First-principles data

formula; space group; system; functional; remark; result
glassy Si₃N₄; -; one N2 molecule, at one cell's lowest site, centred 2.16 Å from the nearest atom of the undisturbed glass, closest contact N to N 2.33 Å, at rest; r2SCAN+rVV10; "a learned potential made the glass; for the intact gas, which may also react with the glass"; "net Bader charge on the molecule -0.20 e; bond length of the molecule 1.118 Å; largest atomic displacement u_max (glass atoms only) 0.31 Å; glass strain energy 0.50 eV"
Sc(CH3NC(CH3)NCH2)Cp2 adsorbed on Al/Sc-terminated Al3Sc(111); -; -; rev-vdW-DF2; some starts fell apart, so it may be short-lived; "q_Bader(ads) -0.73 e; Δφ on adsorption at 2.03 nm² per adsorbate -0.82 eV; highest unscaled harmonic adsorbate frequency ω_max 3148 cm^-1"
fcc metallic rhodium; -; Cu-vacancy complex (Cu(Rh)–V(Rh)), in the lowest form on its migration path; DFT (r2SCAN); "a rival form or path lies close; the same calculation in PBEsol missed its lab check"; relaxation volume ΔV_rel -6.2 Å^3
O adsorbed on clean Ge(100)-p(2×2) with tilted dimers, 1.6 atoms/nm²; -; removal of one surface atom as Ge(g), 1.28 nm² cell; rev-vdW-DF2//r2SCAN+rVV10; "not checked against measurements; a rebuilt layer, which a real surface needn't reach; an upper bound"; lowest-energy removal cost among the sites examined, any ligands taken off the surface 4.64 eV
polar o-phase of Hf₀.₅Zr₀.₅O₂ (Pca2₁); -; (011) film at +2% biaxial strain, one quasi-random Hf16Zr16O64 cell; DFT (r2SCAN); not checked against measurements; calculated Eg 4.56 eV
polar orthorhombic (space group No. 29) ZrO₂ co-substituted with Y (6.25% of cation sites) and Ga (6.25% of cation sites) plus compensating O-site vacancies (3.12% of O sites); -; stress-free, one quasi-random Zr28Y2Ga2O62 cell; DFT (r2SCAN); "the polar phase is strongly distorted; linear only in small fields"; "εr^S (static, mean) 33.2; long-axis (a) static dielectric constant, strain-clamped 21.2; clamped static relative permittivity along b 28.3; εc at fixed strain (static, polar axis) 50.1"
polar orthorhombic (Pca21) Hf0.5Zr0.5O2 with Al on 12.5% of the cation sites and W on 6.25% of the cation sites; -; stress-free, one quasi-random Hf13Zr13Al4W2O64 cell; r2SCAN+rVV10; -; "average volume per cation 33.07 Å^3; average polar distortion amplitude per anion, measured from the fluorite positions 0.191 Å"
(100) facet of HfF₄; -; reaction Hf(acnac)* + F* + Hacnac(g) → Hf(acnac)2* + HF(g) (acnac = 4-iminopent-2-en-2-olate) at a top Hf atom (originally bonded to 6 F), 1.52 nm² cell; r2SCAN+rVV10; "not checked against measurements; a state may be metastable"; energy change on ligand uptake 0.47 eV
amorphous In2O3; -; "O atom (neighbours In at 2.02 Å (which has 6 O), In at 2.04 Å (5 O), In at 2.18 Å (6 O); 3.59 Å from the defect) at interstitial H (charge -1; as H on metal; nearest metals In at 1.8 Å, In at 2.2 Å, In at 2.8 Å, In at 3.4 Å and In at 3.5 Å)"; HSE06 on r2SCAN geometries; "such values missed their lab check; a learned potential made the glass; usually not the lowest form at this charge"; "NQCC C_Q for ¹⁷O 4.22 MHz; electric-field-gradient (EFG) asymmetry η 0.50"
AuAl; P21/m; interstitial Au, cell with β = 92°; DFT-PBEsol; not checked against measurements; effective energy of formation of the defect at 300 °C, stoichiometric crystal 1.65 eV
gas-phase dissociative ionization e⁻ + ZrCl2(NMe2) → ZrCl(NMe2)⁺ + Cl + 2 e⁻; -; -; CCSD(T)//ωB97X-D3(BJ); not checked against measurements; 0 K thermochemical limit for the reaction 11.64 eV
Si(110) covered with hydrogen except at the reacting site; -; band of the Si-H stretch of SiH bonded to Si (one mode per cell) at the reacting site after the step SiH2Cl* → SiH* + HCl(g) (at two bonded surface atoms (Si-SiH2Cl and Si-H)), 1.3 nm² cell; rev-vdW-DF2; the product may have lower forms; harmonic vibrational wavenumber ν̃ 1939 cm^-1
3C-silicon carbide; F4̄3m; substitutional K impurity at the C site (K(C)); G₀W₀@r2SCAN + r2SCAN relaxation energies; "an unsure finite-size correction; not converged with the cell's size; not checked against measurements"; "(+4/+3) transition level above the valence band 0.47 eV; (+3/+2) triple donor level above the valence band 1.31 eV"
OH-terminated amorphous Ta₂O₅ (4.7 OH nm⁻²); -; reaction O-H* + MoO2Br2 → O-MoO2Br* + HBr, 1.27 nm² cell, gas at 10 Pa; transition-state theory on ωB97M-V//r2SCAN+rVV10; "r2SCAN+rVV10 missed its lab check on sticking probabilities; a lower path may exist; includes a surface proton's move; one patch of a glass that a learned potential made; the slab has a lower form; with estimated vibrations"; "Arrhenius activation energy Ea with the adsorbed state as initial state, T = 250 °C 0.59 eV; log10 k_fwd (k_fwd in s⁻¹, adsorbed reactant) at 250 °C 7.8"
the gas-phase dissociative ionization e⁻ + GaH2F → GaHF + H⁺ + 2 e⁻; -; -; PBE0-D3(BJ)//ωB97X-D3(BJ); not checked against measurements; 0 K thermochemical limit for the reaction 16.82 eV
O2 adsorbed on bare amorphous InGaZnO4; -; coverage 0.86 per nm², intact; RPBE-D3//r2SCAN+rVV10; "not checked against measurements; one small patch, and a learned potential made the glass"; energy of adsorption, negative when adsorption is favorable -0.15 eV